Simulation summary

ordered W0.5Mo0.5Se2 (space group Pmmn), nanosheet, 2-layer slab; r2SCAN+D3(BJ)-ATM; electron affinity: 3.88 eV
K2Au2GeSe4 (space group Fddd), (010) surface, 14.0 Å film; r2SCAN meta-GGA; electron affinity: 3.68 eV
HgZnSeTe (space group R3m), (11-20) surface, 8.8-Å-thick slab; GGA-PBE; electron affinity: 4.23 eV
β-GaSe (space group P63/mmc), sheet, 2 layers; PBE+D4; electron affinity: 4.08 eV; vs experiment: GaSe (phase not stated): electron affinity = 3.35 eV
Ge4Si3C (space group P3m1), (11-20) surface, 7.6-Å-thick slab; PW91; electron affinity: 4.40 eV
Bi2Sb2Se3Te3 (space group C2/m), nanosheet, layer count 1; HSE06 hybrid DFT; electron affinity: 4.44 eV
ordered SnS0.5Se0.5 (space group Amm2), nanosheet, layer count 1; rev-vdW-DF2 (remark: doubtful); electron affinity: 3.48 eV
ordered Mg0.5Cd0.5Te (space group R3m), (11-20) surface, 6.9-Å-thick slab; r2SCAN meta-GGA; electron affinity: 3.39 eV